Computed values

Pt12FeNi2 (space group I4/m) by DFT-PBEsol => magnetic moment 0.43 μB per atom
CInN<sub>2</sub>Ti<sub>4</sub> (space group P-6m2) by GFN1-xTB (tight binding) => bulk modulus 244 GPa
AcAgSeO6 (space group P312) by MACE-MPA-0 (machine-learned potential) => volume 14.6 Å³ per atom
RhZn<sub>7</sub> (space group Fm-3m) by PBEsol+DMFT => largest lasting moment of a d shell in the paramagnet 0.045 μB, largest instantaneous moment of a d shell 0.999 μB, mass enhancement of the quasiparticles 1.028
Cu3AsCl3 (space group Pm) by DFT-HSE06 => density of states within about 0.2 eV of the Fermi level 0.069 states/eV per atom
Pt3Si (space group Pm-3m) by DFT-r2SCAN => elastic constant C44 74.55 GPa, Poisson's ratio (Hill average) 0.377, longitudinal speed of sound in a polycrystal 4.439 km/s, transverse speed of sound in a polycrystal 1.971 km/s, elastic Debye temperature 270.9 K
Se<sub>6</sub>SnVZr (space group P3m1) by rev-vdW-DF2 => density 5.706 g/cm³, mean distance to the nearest neighbour 2.650 Å, lattice constant a 3.706 Å, lattice constant c 17.97 Å, mean distance from the V site to its 6 nearest neighbours 2.562 Å
Pb3S2Te (space group P-3m1), P-3m1 order with 33% unlike pairs by DFT-PBEsol => computed band gap 0.34 eV
Ni3Ti-type Pt<sub>3</sub>Ti, +1.5% (10-10) biaxial strain by SCAN => density of states within about 0.4 eV of the Fermi level 0.537 states/eV per atom
GaGeNi<sub>6</sub> (space group P4/mmm) by DFT-PBEsol => formation energy -0.34 eV per atom
NbS<sub>6</sub>Sn<sub>2</sub> (space group P-31m) by vdW-DF2 => density of states within about 0.2 eV of the Fermi level 0.320 states/eV per atom
ordered MgTe<sub>0.2</sub>Se<sub>0.8</sub> (space group Immm) by mTASK => computed band gap 3.15 eV
ordered In<sub>0.5</sub>Al<sub>0.5</sub>P<sub>0.5</sub>As<sub>0.5</sub> (space group Pmm2) by MACE-MPA-0 (machine-learned potential) (remark: without LO-TO splitting) => highest zone-center phonon 382 cm⁻¹
AsB<sub>4</sub>P<sub>2</sub>Sb (space group P3m1) by DFT-HSE06 => computed smallest direct gap 1.736 eV, median energy of the optical transitions 6.371 eV
MoCoNi2Si5 (space group Imm2), +2% biaxial strain in the (100) plane by HLE17 => density of states within about 0.2 eV of the Fermi level 0.562 states/eV per atom
wurtzite-derived BeN<sub>2</sub>Si by DFT-PBEsol => energy relative to the Pca21 structure -111.3 meV/atom